First-principles data

r2SCAN run on ordered Hf0.5Zr1.5MoSi2 (Amm2, no. 38), +1% equibiaxial strain in (001) finished: average volume per atom = 17.2 Å³ per atom
r2SCAN+D3(BJ) run on HfSnPtSe6 (hafnium tin platinum selenide) (P3m1, no. 156) finished: calculated smallest valence-to-conduction band gap at the same k-point = 1.273 eV
r2SCAN+SOC run on L12 VPt3 finished: DOS near EF (about ±0.2 eV) = 0.937 states/eV per atom, maximum spin magnetic moment on a single atom = 1.684 μ_B, maximum absolute m_orb over all atomic sites = 0.051 μ_B [experimental value: VPt3 (phase not stated): ordered moment 1 μB (for V, 1.7 K, atomically ordered)]
PBEsol run on URuGa5 intermetallic (P4/mmm, no. 123), +1.6% uniaxial deformation along [001] finished: net magnetization = 0.00 Bohr magnetons per atom
PET-OMat-S (machine-learned potential) run on Cd5ZnS2Te4 (Cm), +1.5% biaxial strain in the (001) plane finished: energy relative to the unstrained structure = 3.181 meV/atom, average in-plane stress (tensile positive) = 1.073 GPa
r2SCAN run on ordered Cd0.25Zn0.75Se0.75Te0.25 (R3m, no. 160) finished: average volume per atom = 25.6 Å³ per atom
HSE06 run on B2 CoSi, ferromagnetic (110) planes stacked antiferromagnetically (remark: doubtful: it includes the strain energy of another functional's geometry) finished: ΔE vs. the FM-initialized calculation = 280.1 meV per Co atom
PBEsol run on AgAuNiSn (P3m1) (remark: without LO-TO splitting) finished: maximum zone-center phonon frequency (no LO-TO splitting) = 240 cm-1
LAK run on TiPdNiAl intermetallic (P-6m2, no. 187) finished: DOS near EF (about ±0.2 eV) = 0.650 states/eV per atom
MACE-MPA-0 (machine-learned potential) run on Ti5MoRu4 (P4/mmm) finished: heat of formation = -0.64 eV/atom
r2SCAN-L run on Mo3SiC (Cmcm, no. 63), cell parameters taken from Ta3SiC finished: calculated bandgap energy = 0.00 eV
PBEsol run on HfSn3O8 (hafnium tin oxide) (Cmmm, no. 65), -2.25% equibiaxial strain in (100) (remark: without LO-TO splitting) finished: maximum zone-center phonon frequency (no LO-TO splitting) = 811 cm-1
r2SCAN run on MoAg2 intermetallic (Immm, no. 71) finished: heat of formation = 0.66 eV/atom
SevenNet-0 (machine-learned potential) run on MgScAlTe4 (magnesium scandium aluminum telluride) (I-4, no. 82), +1% [110] uniaxial strain, lateral dimensions fixed finished: energy relative to the unstrained structure = 0.415 meV/atom, uniaxial normal stress (compression negative) = 0.371 GPa
r2SCAN run on NaInAsH (P63mc, no. 186) finished: heat of formation = -0.38 eV/atom
LDA run on C4H6N2S3 (P21/c, no. 14) finished: hole effective mass mh* harmonically averaged over directions = 4.333 m_e